Computed values

Compound, Space group, System, lab value, Functional, Remark, Result
Cu₂SiS₃, Cmc2₁, "Ni incorporated on the Cu sublattice, 1 in every 12 substituted", undoped Cu2SiS3 (phase not stated): band gap 2.56 eV, HSE06, -, computed width of the largest electronic gap close to EF 2.343 eV; computed HOMO-LUMO energy gap ΔEHL 2.343 eV; net spin magnetisation per cell 1 μB; maximum local spin moment 0.948 μB
Ba₂Ca₂As₂O, I4/mmm, "Te incorporated on the As sublattice, 1 in every 10 substituted", -, r²SCAN, -, computed width of the largest electronic gap close to EF 0.886 eV; computed HOMO-LUMO energy gap ΔEHL 0.000 eV
Mg2PdO4, Cmmm, "Ir substituting for Pd, 1 in 4", -, PBEsol, doubtful, computed width of the largest electronic gap close to EF 0.536 eV
ordered Cd₀.₃₇₅Zn₀.₆₂₅Te, Pmm2, "Cl incorporated on the Te sublattice (site 5 of 6), 1 in every 16 substituted", -, r²SCAN, -, computed width of the largest electronic gap close to EF 1.243 eV; computed HOMO-LUMO energy gap ΔEHL 0.000 eV
GeBi4S7, Cm, "As substituting for Bi (site 2 of 4), 1 in 12", -, r²SCAN+rVV10, -, computed width of the largest electronic gap close to EF 1.044 eV; computed HOMO-LUMO energy gap ΔEHL 1.044 eV
In₃Ga₂Al₂As₇, P1, "neutral In-site vacancy (site 1 of 3), 28-atom simulation cell", -, r²SCAN+D4, -, computed width of the largest electronic gap close to EF 0.880 eV; computed HOMO-LUMO energy gap ΔEHL 0.000 eV
KTl₂TaSe₄, I-42m, "Cd incorporated on the Tl sublattice, doped with 12.5% cadmium", -, PBEsol, doubtful, computed width of the largest electronic gap close to EF 0.969 eV
calcium indium oxide (CaIn₂O₄), Cmcm, "N incorporated on the O sublattice (next to 2 Ca and 3 In), 1 in every 16 substituted", "undoped CaIn2O4 (Pnma): band gap 3.2 eV (powder, approximate, RuO2-loaded photocatalyst)", HSE06, -, computed width of the largest electronic gap close to EF 1.984 eV; computed HOMO-LUMO energy gap ΔEHL 1.984 eV; net spin magnetisation per cell 1 μB; maximum local spin moment 0.709 μB
NaGa₁₁S₁₈, P1, -, -, MS0, -, computed width of the largest electronic gap close to EF 2.287 eV; computed HOMO-LUMO energy gap ΔEHL 2.287 eV
ordered Hf₀.₆Zr₀.₄S₁.₈Te₀.₂, -, "Sb incorporated on the S sublattice (site 3 of 9) in a sheet, 1 in every 18 substituted", -, r²SCAN, -, computed width of the largest electronic gap close to EF 0.227 eV; computed HOMO-LUMO energy gap ΔEHL 0.000 eV
SrGa2S4, Cccm, "As substituting for S (site 1 of 2), 1 in 32", "undoped SrGa2S4 (orthorhombic, Fddd): band gap 4.4 eV", r²SCAN, -, computed width of the largest electronic gap close to EF 1.804 eV; computed HOMO-LUMO energy gap ΔEHL 0.851 eV
platinum disulphide (PtS₂), Fd-3m, "neutral S-site vacancy, 24-atom simulation cell", undoped PtS2 (P-3m1): band gap 0.95 eV, DD-r²SCANH, -, computed width of the largest electronic gap close to EF 1.002 eV; computed HOMO-LUMO energy gap ΔEHL 1.002 eV
rock-salt GaN, Fm-3m, "Bi substituting for Ga, 1 in 27", "undoped GaN (wurtzite, P63mc): band gap 3.44 eV (300 K)", HSE06, -, computed width of the largest electronic gap close to EF 1.877 eV; computed HOMO-LUMO energy gap ΔEHL 1.877 eV
beryllium monoxide (BeO), P4₂/mnm, -, BeO (P63mc): band gap 10.6 eV, r²SCANh, -, computed width of the largest electronic gap close to EF 9.015 eV; computed HOMO-LUMO energy gap ΔEHL 9.015 eV
ordered Mg₀.₅Zn₀.₅O, Cmmm, "neutral Zn-site vacancy (site 2 of 2), 24-atom simulation cell", Mg0.5Zn0.5O (alloy): band gap 4.5 eV (film), LC-ωPBE, "doubtful: the moment doesn't fit the electron count, so bands are partly filled on this k-mesh", computed width of the largest electronic gap close to EF 2.843 eV; computed HOMO-LUMO energy gap ΔEHL 0.000 eV; net spin magnetisation per cell 1 μB; maximum local spin moment 0.209 μB
ScIn2AlN4, P2/m, "As substituting for N (next to 2 Al, 3 In and 1 Sc), 1 in 16", -, HSE06, -, computed width of the largest electronic gap close to EF 1.785 eV; computed HOMO-LUMO energy gap ΔEHL 1.785 eV